crystal & space group & functional & result \\
\hline
monoclinic copper germanium sulphide & No. 9 & r2SCAN+SOC & VB spin splitting 5 meV; valence-band spin-splitting coefficient α 0.14 eV Å; conduction-electron spin splitting 1 meV; k-linear conduction-band spin-splitting coefficient 0.11 eV Å \\
AgBa$_{2}$CuF$_{2}$S$_{2}$ & No. 115 & r2SCAN+SOC & VB spin splitting 0.00 meV; conduction-electron spin splitting 0.00 meV \\
CdF$_{6}$GaTl & No. 74 & r2SCAN+SOC & VB spin splitting 0.00 meV; valence-band spin-splitting coefficient α 0.00 eV Å; conduction-electron spin splitting 0.00 meV; k-linear conduction-band spin-splitting coefficient 0.00 eV Å \\
Sr3In2As4 & C2/c & r2SCAN+SOC & VB spin splitting 0.00 meV; valence-band spin-splitting coefficient α 0.00 eV Å; conduction-electron spin splitting 0.00 meV; k-linear conduction-band spin-splitting coefficient 0.00 eV Å \\
S$_{4}$TiTl$_{2}$ & No. 61 & r2SCAN+SOC & VB spin splitting 0.00 meV; valence-band spin-splitting coefficient α 0.00 eV Å; conduction-electron spin splitting 0.00 meV; k-linear conduction-band spin-splitting coefficient 0.00 eV Å \\
C$_{4}$H$_{10}$Cl$_{2}$S$_{2}$Zn & No. 14 & r2SCAN+SOC & VB spin splitting 0.00 meV; valence-band spin-splitting coefficient α 0.00 eV Å; conduction-electron spin splitting 0.00 meV; k-linear conduction-band spin-splitting coefficient 0.00 eV Å \\
C$_{12}$H$_{2}$F$_{8}$N$_{2}$ & No. 14 & r2SCAN+SOC & VB spin splitting 0.00 meV; valence-band spin-splitting coefficient α 0.00 eV Å; conduction-electron spin splitting 0.00 meV; k-linear conduction-band spin-splitting coefficient 0.00 eV Å \\
BaCuLaSe$_{3}$ & No. 62 & r2SCAN+SOC & VB spin splitting 0.00 meV; valence-band spin-splitting coefficient α 0.00 eV Å; conduction-electron spin splitting 0.00 meV; k-linear conduction-band spin-splitting coefficient 0.00 eV Å \\
LaZrTa3O11 & C2 & r2SCAN+SOC & VB spin splitting 0.00 meV; valence-band spin-splitting coefficient α 0.06 eV Å; conduction-electron spin splitting 55 meV \\
Ir$_{2}$Sb$_{2}$ScTa & No. 31 & r2SCAN+SOC & VB spin splitting 0.00 meV; valence-band spin-splitting coefficient α 0.08 eV Å; conduction-electron spin splitting 150 meV; k-linear conduction-band spin-splitting coefficient 1.1 eV Å \\
Bi$_{2}$Na$_{3}$SbSr$_{3}$ & No. 189 & r2SCAN+SOC & VB spin splitting 0.00 meV; conduction-electron spin splitting 0.00 meV \\
SBT & No. 36 & r2SCAN+SOC & VB spin splitting 0.00 meV; conduction-electron spin splitting 130 meV \\
Cu$_{2}$Se$_{3}$Ti & No. 12 & r2SCAN+SOC & VB spin splitting 0.00 meV; valence-band spin-splitting coefficient α 0.00 eV Å; conduction-electron spin splitting 0.00 meV; k-linear conduction-band spin-splitting coefficient 0.00 eV Å \\
C$_{3}$H$_{14}$FGe$_{2}$InN$_{2}$O$_{7}$ & No. 2 & r2SCAN+SOC & VB spin splitting 0.00 meV; valence-band spin-splitting coefficient α 0.00 eV Å; conduction-electron spin splitting 0.00 meV; k-linear conduction-band spin-splitting coefficient 0.00 eV Å \\
C$_{12}$H$_{4}$Cl$_{8}$CrN$_{2}$ & No. 15 & r2SCAN+SOC & VB spin splitting 0.00 meV; valence-band spin-splitting coefficient α 0.00 eV Å; conduction-electron spin splitting 0.00 meV; k-linear conduction-band spin-splitting coefficient 0.00 eV Å \\
cubic Zn-Cl boracite (zinc chloroborate) & - & r2SCAN+SOC & VB spin splitting 0.00 meV; conduction-electron spin splitting 0.00 meV \\
C$_{14}$H$_{9}$NOS & No. 4 & r2SCAN+SOC & VB spin splitting 0.00 meV; conduction-electron spin splitting 0.00 meV \\
Ba2AlTaO6 & Fm-3m & r2SCAN+SOC & VB spin splitting 0.00 meV; valence-band spin-splitting coefficient α 0.00 eV Å; conduction-band spin-orbit splitting Δ$_{SO}$ 0.34 eV; conduction-electron spin splitting 0.00 meV; k-linear conduction-band spin-splitting coefficient 0.00 eV Å \\
CsIn$_{5}$S$_{8}$ & No. 12 & r2SCAN+SOC & VB spin splitting 0.00 meV; valence-band spin-splitting coefficient α 0.00 eV Å; conduction-electron spin splitting 0.00 meV; k-linear conduction-band spin-splitting coefficient 0.00 eV Å \\
Ca6AlN5 & P63/mcm & r2SCAN+SOC & VB spin splitting 0.00 meV; valence-band spin-splitting coefficient α 0.00 eV Å; conduction-electron spin splitting 0.00 meV; k-linear conduction-band spin-splitting coefficient 0.00 eV Å \\
Ba2BiScO6 & Fm-3m & r2SCAN+SOC & VB spin splitting 0.00 meV; valence-band spin-splitting coefficient α 0.00 eV Å; conduction-electron spin splitting 0.00 meV; k-linear conduction-band spin-splitting coefficient 0.00 eV Å \\
Al$_{14}$Mg$_{3}$O$_{24}$ & No. 8 & r2SCAN+SOC & VB spin splitting 0.00 meV; conduction-electron spin splitting 0.00 meV \\
Cl$_{10}$Cs$_{4}$OOs$_{2}$ & No. 61 & r2SCAN+SOC & VB spin splitting 0.00 meV; valence-band spin-splitting coefficient α 0.00 eV Å; conduction-electron spin splitting 0.00 meV; k-linear conduction-band spin-splitting coefficient 0.00 eV Å \\
SrIn2SnCl6 & R3 & r2SCAN+SOC & VB spin splitting 0.00 meV; conduction-electron spin splitting 0.00 meV \\
AgBr$_{4}$K & No. 15 & r2SCAN+SOC & VB spin splitting 0.00 meV; valence-band spin-splitting coefficient α 0.00 eV Å; conduction-electron spin splitting 0.00 meV; k-linear conduction-band spin-splitting coefficient 0.00 eV Å \\
CaAl2O4 & P21 & r2SCAN+SOC & VB spin splitting 0.00 meV; conduction-electron spin splitting 0.00 meV \\
C$_{24}$H$_{20}$Cl$_{2}$N$_{4}$ & No. 2 & r2SCAN+SOC & VB spin splitting 0.00 meV; valence-band spin-splitting coefficient α 0.00 eV Å; conduction-electron spin splitting 0.00 meV; k-linear conduction-band spin-splitting coefficient 0.00 eV Å \\
C$_{18}$H$_{15}$Cl$_{3}$N$_{2}$Zn & No. 2 & r2SCAN+SOC & VB spin splitting 0.00 meV; valence-band spin-splitting coefficient α 0.00 eV Å; conduction-electron spin splitting 0.00 meV; k-linear conduction-band spin-splitting coefficient 0.00 eV Å \\
ordered GeSe$_{0.25}$S$_{0.75}$ & No. 6 & r2SCAN+SOC & VB spin splitting 32 meV; conduction-electron spin splitting 1 meV \\
Cl$_{4}$Cs$_{2}$Yb & No. 139 & r2SCAN+SOC & VB spin splitting 0.00 meV; valence-band spin-splitting coefficient α 0.00 eV Å; conduction-electron spin splitting 0.00 meV; k-linear conduction-band spin-splitting coefficient 0.00 eV Å \\
Ga$_{2}$O$_{9}$Y$_{4}$ & No. 60 & r2SCAN+SOC & VB spin splitting 0.00 meV; valence-band spin-splitting coefficient α 0.00 eV Å; conduction-electron spin splitting 0.00 meV; k-linear conduction-band spin-splitting coefficient 0.00 eV Å \\
YAg2ScS4 & P2/m & r2SCAN+SOC & VB spin splitting 0.00 meV; valence-band spin-splitting coefficient α 0.00 eV Å; conduction-electron spin splitting 0.00 meV; k-linear conduction-band spin-splitting coefficient 0.00 eV Å \\